Simulation summary

According to evGW0@r2SCAN, ordered PbHf0.5Ti0.5O3 (P4/mmm, #123) has a calculated band gap of 2.6 eV.
At the LAK level, InB3PBi3 (Pmm2, #25) shows a calculated band gap of 0.0 eV.
According to r²SCAN, CaBi2Ta2O9 (calcium bismuth tantalate) (I4/mmm, #139) has a calculated band gap of 2.6 eV.
At the GGA-PBEsol level, Bi2RuAlO6 (R-3) (+1% biaxial strain in the (0001) plane) shows a density of states within about 0.2 eV of the Fermi level of 0.445 states/eV per atom, a spin polarisation near the Fermi level of -87.50 %, a largest spin moment on one atom of 0.724 μB, an energy relative to the unstrained cell of 2.612 meV/atom and a mean in-plane stress, positive in tension of 3.865 GPa.